1. a-InGaZnO4 at a low density of 5.53 g/cm³, O atom (bonded to 1 In, 1 Ga and 1 Zn; to 1 In, 1 Ga and 2 Zn without the defect; 3.99 Å from the defect) at interstitial H (charge +1; as a hydroxyl; nearest metals In at 2.6 Å, Ga at 2.6 Å, In at 3.0 Å, Ga at 3.0 Å and Zn at 3.5 Å): HSE06 on r2SCAN geometries (remark: such values missed their lab check; a learned potential made the glass; includes a lasting rearrangement of the glass) electric quadrupole coupling constant C_Q of the O-17 nucleus 3.13 MHz